Calculated properties

crystal, symmetry, system, theory, remark, result, experimental value
SSe3SnZr, Cm, "ultrathin sheet, layer number N = 1", PBE+D3(BJ), -, heat of formation -0.7 eV/atom, -
As3Sn4, R-3m, "neutral Sn vacancy (V_Sn) (6-fold site), 28-atom cell, Sn-rich growth conditions", optB88-vdW, doubtful: it includes the strain energy of another functional's geometry, defect formation enthalpy ΔHf 0.9 eV, -
MgO2Sn, Aem2, "ultrathin sheet, 2 monolayers", rev-vdW-DF2, -, average distance from each atom to its closest neighbor 2.068 Å; thickness between the outermost atoms 17.50 Å; mean interlayer d-spacing 10.44 Å, -
CoGeRuSi, P21, "(100) surface plane, 13.9 Å thin film", DFT-PBEsol, -, work function φ 4.4 eV, -
IrNi2Cu, Pmmm, "(110) surface, 6.4 Å film", DFT-PBE, -, N(E) within ~0.2 eV of EF 1.555 states/eV per atom; near-EF spin polarization -24.40 %; maximum spin magnetic moment on a single atom 0.709 Bohr magnetons, -
InGa5P3As3, Cm, -, DFT-PBEsol, -, heat of formation -0.3 eV/atom, -
MoSi6W2, C2/m, "(100) surface plane, 11.8 Å thin film", SevenNet-l3i5 (machine-learned potential), -, surface formation energy 2.4 J/m2, -
AuIn2, Fm-3m, "(110) surface, 11.6 Å film", DFT-PBEsol, -, surface formation energy 0.7 J/m2, -
zinc-blende GaAs, F-43m, "(110) surface, 10.2 Å film", optB88-vdW, -, E_vac − E_CBM 4.3 eV, "electron affinity 4.07 eV (single crystal, (110) face, photoelectric threshold minus gap)"
In2Mg3Zn, P-62m, "neutral H at an interstitial site (H_i), 36 atoms per supercell", DFT-PBEsol, -, N(E) within ~0.4 eV of EF 0.395 states/eV per atom, -
MoSe3Y, P3m1, "ultrathin sheet, layer number N = 1", PBE+D3(BJ), -, heat of formation -0.7 eV/atom, -
face-centered cubic Li, -, "(001) surface plane, 12.9 Å thin film", DFT-r2SCAN, -, work function φ 3.2 eV, "Li (phase not stated): work function 2.9 eV (relatively uncertain value, field emission)"